DFT results

PBEsol predicts that C1 N7 Nb8 (space group C2/m) (uniaxial strain ∥ [100]: +1%) has a theoretical E_gap of 0.00 eV. PW91 predicts that Br2 F1 Li1 (space group P4/mmm) has a theoretical E_gap of 0.00 eV. HSE06 gives titanium orthosilicate (space group P2) (uniaxial strain ∥ [010]: +0.8%) a theoretical E_gap of 5.75 eV. revTPSS predicts that Cr1 Mo1 N2 (space group P-3m1) has a theoretical E_gap of 0.00 eV. PBEsol gives Mn2PtO3 (space group P-3m1) (on the lattice of Mn2NiO3) a theoretical E_gap of 0.00 eV. PBEsol gives Ag1 F4 Li2 (space group Cmmm) a theoretical E_gap of 0.00 eV. r2SCAN predicts that a sheet of GeSSe has a theoretical E_gap of 0.42 eV. PBE0@PBE gives Ge2 Hf1 O8 Si1 (space group Pm) a theoretical E_gap of 4.46 eV. PBEsol predicts that cadmium antimonide (space group P4/mmm) has a theoretical E_gap of 0.00 eV. Measurements on CdSb (Pbca) find a band gap of 0.46 eV (298 K). PBE+D3(BJ) gives Br1 Cu1 P1 Sb1 (space group P3m1) (keeping the CuSbPI lattice) a theoretical E_gap of 0.20 eV. PBEsol+D3(BJ) gives α-Mg3Bi2 (space group P-3m1) a theoretical E_gap of 0.00 eV. As measured, Mg3Bi2 (amorphous) has a band gap of 0.15 eV (film). PBE+D3(BJ) gives NaLiB2O4 (space group I-4) (-3.6% uniaxial strain along [110], other dimensions held) (remark: doubtful: the cell isn't fully relaxed) a theoretical E_gap of 7.23 eV.